Computed values

formula, space group, functional, result, observed
monoclinic La6As2PSe3, "C2/m, monoclinic", r2SCAN+rVV10, stiffness coefficient c44 75.9 GPa; stiffness coefficient c55 34.6 GPa; stiffness coefficient c66 30.1 GPa; stiffness coefficient c15 21.7 GPa; stiffness coefficient c25 -11.2 GPa; stiffness coefficient c35 -8.2 GPa, -
monoclinic C17H17O5P, "P21, monoclinic", r2SCAN+rVV10 shifted to the HSE06 gap, photon energy at which the direct absorption coefficient reaches 1 μm⁻¹ 2.88 eV; calculated onset energy in excess of the band gap Eg 0.02 eV; photon energy at which the direct absorption coefficient reaches 10 μm⁻¹ 3.29 eV; direct absorption coefficient at 589 nm 0.00 per μm; theoretical maximum power conversion efficiency of a 0.5 μm thick solar cell from direct absorption 5.8 %, -
orthorhombic Sn6In5Sr4, "Cmc21, orthorhombic", r²SCAN, Sn 5p electron count per atom (filled states) 3.2; Sn 5p-band center vs. EF (occupied states) -2.27 eV, -
orthorhombic MgCu2O4, "Cmcm, orthorhombic", r²SCAN, stiffness coefficient c44 106 GPa; stiffness coefficient c55 45.1 GPa; stiffness coefficient c66 92.7 GPa, -
tetragonal Zr3C2N, "I4/mmm, tetragonal", r²SCAN, shortest Zr–C bond length 2.31 Å; shortest Zr–N bond length 2.34 Å, -
monoclinic In2Ni2Ca, "C2/m, monoclinic", r²SCAN, calculated electronic band gap 0.0 eV, -
monoclinic V2ZrBaO8, "C2/m, monoclinic", r²SCAN, energy above hull (E_hull) 0.0 meV per atom; cohesive energy Ec 6.39 eV/atom; ρ 3.85 g/cm3, -
monoclinic NpMnTlS4, "P21/m, monoclinic", r²SCAN, magnetic moment per atom 1.0 μB/atom, -
orthorhombic Al5Co6Fe, "Cmmm, orthorhombic", r²SCAN, average partial charge on iron by Bader partitioning 0.30 e; average partial charge on cobalt by Bader partitioning -1.70 e; average partial charge on aluminum by Bader partitioning 1.98 e, -
Ni4Pt5, I4/mmm, r²SCAN, average partial charge on nickel by Bader partitioning 0.42 e; average partial charge on platinum by Bader partitioning -0.33 e, -
orthorhombic Pt5RhMo2, "Amm2, orthorhombic", r²SCAN, reflectance (λ = 450 nm) 70 %; reflectance (λ = 550 nm) 62 %; reflectance (λ = 633 nm) 63 %; reflectance (λ = 650 nm) 63 %, -
rhombohedral PdNi2Co, "R3m, rhombohedral", r²SCAN, shortest Co–Ni bond length 2.43 Å; shortest Pd–Pd distance 2.58 Å, -
orthorhombic Pt4HfSc3, "Pmmm, orthorhombic", r²SCAN, worst-axis ρ0λ 12.1 ×10⁻¹⁶ Ω m², -
orthorhombic PaI2Br, "Imm2, orthorhombic", HSE, calculated electronic band gap 1.1 eV, -
tetragonal V4ThO12, "I41/acd, tetragonal", r²SCAN, O 2p electron count per atom (filled states) 4.7; centroid of the occupied O 2p PDOS (E_VBM = 0) -1.94 eV, -
rhombohedral Np3YTl4S8, "R-3m, rhombohedral", r2SCAN+rVV10, shortest Y–S bond length 2.76 Å; shortest Np–S bond length 2.80 Å; shortest Tl–S bond length 3.22 Å, -
hexagonal Rh4CaB, "P6/mmm, hexagonal", r²SCAN, average atomic basin volume of calcium from Bader analysis 12.9 Å3; average atomic basin volume of rhodium from Bader analysis 17.7 Å3; average atomic basin volume of boron from Bader analysis 6.9 Å3, -
triclinic TiTlNa2Cl6, "P1, triclinic", r2SCAN+U+rVV10, magnetic moment at the Ti site 0.84 Bohr magnetons, -
orthorhombic methylammonium hexafluorosilicate, "Pnnm, orthorhombic", r2SCAN+rVV10 shifted to the HSE06 gap, photon energy at which the direct absorption coefficient reaches 1 μm⁻¹ 9.70 eV; calculated onset energy in excess of the band gap Eg 0.41 eV; photon energy at which the direct absorption coefficient reaches 10 μm⁻¹ 10.29 eV; direct absorption coefficient at 589 nm 0.00 per μm; theoretical maximum power conversion efficiency of a 0.5 μm thick solar cell from direct absorption 0.0 %, -
Ti4PdSi, P4/mcc, r²SCAN, formation energy per atom -0.5 eV/atom, -
tetragonal GaRh2LaGe, "I4mm, tetragonal", r²SCAN, average atomic basin volume of lanthanum from Bader analysis 21.4 Å3; average atomic basin volume of rhodium from Bader analysis 19.6 Å3; average atomic basin volume of gallium from Bader analysis 15.8 Å3; average atomic basin volume of germanium from Bader analysis 17.6 Å3, -
orthorhombic RuYO3, "Pnma, orthorhombic", r²SCAN, main component Vzz of the EFG tensor at Y -8.54 ×10²¹ V/m²; EFG asymmetry parameter η at the Y site 0.16; main component Vzz of the EFG tensor at Ru -11.9 ×10²¹ V/m²; EFG asymmetry parameter η at the Ru site 0.64; Ru NQCC (absolute value) 133 MHz; highest NQR transition frequency for Ru 37.3 MHz, -
monoclinic ZnRh2Ni2, "C2/m, monoclinic", r²SCAN, stiffness coefficient c44 122 GPa; stiffness coefficient c55 66.6 GPa; stiffness coefficient c66 112 GPa; stiffness coefficient c15 39.7 GPa; stiffness coefficient c25 -4.7 GPa; stiffness coefficient c35 -16.2 GPa, -
CaMn3Sn4O12, Im-3, r2SCAN+U, "B/G 2.10; longitudinal speed of sound 7.07 km/s; transverse speed of sound 3.82 km/s; average sound velocity 4.26 km/s; Debye temperature 555 K; κL,min 1.6 W/m-K", -
monoclinic C13H9CoN5O5, "C2/c, monoclinic", r2SCAN+rVV10 shifted to the HSE06 gap, RI (long-wavelength limit) 1.78; high-frequency dielectric constant 3.16; refractive index at a wavelength of 589 nm 1.81; static electronic birefringence 0.389; refractive-index anisotropy at 589 nm 0.419; νd 32, -
YSc, C2/m, r²SCAN, Y 4d electron count per atom (filled states) 2.2; Y 4d-band center vs. EF (occupied states) -0.98 eV; Sc 3d electron count per atom (filled states) 1.7; Sc 3d-band center vs. EF (occupied states) -0.76 eV, -
cubic SnPdAs, "F-43m, cubic", r²SCAN, volume-normalised absorption cross-section of a small spherical particle in water over 400–700 nm 13 μm²/μm³; volume-normalised absorption cross-section of a small spherical particle in water over 700–1350 nm 6.6 μm²/μm³, -
tetragonal Ga2Sc4O, "I4/mmm, tetragonal", r²SCAN, absorptive part of the interband relative permittivity at 3 eV 11; absorptive part of the interband relative permittivity at 5 eV 8.3, -
cubic AlCu7, "Fm-3m, cubic", r²SCAN, unscreened plasma energy of the conduction electrons 7.91 eV; ħω of the lowest plasmon 11.21 eV; −ε1/ε2 at 633 nm 1.8; solar absorptance αs (opaque) 21 %; luminous transmittance of a 10 nm thick film 41 %; average interband ε₂ between 800 and 2500 nm 24, -
Ti2O3, P-1, HSE, calculated smallest valence-to-conduction band separation at the same k-point 1.73 eV, -
BaAu5Ga2, Immm, r²SCAN, worst-axis ρ0λ 23.3 ×10⁻¹⁶ Ω m², -
orthorhombic strontium cobaltite, "Cmc21, orthorhombic", HSE, largest sphere-integrated Co moment magnitude 2.58 Bohr magnetons; largest sphere-integrated O moment magnitude 0.19 Bohr magnetons, "SrCoO3 (cubic perovskite, Pm-3m): ordered moment = 2.1 μB (polycrystal, for Co, electrochemical synthesis)"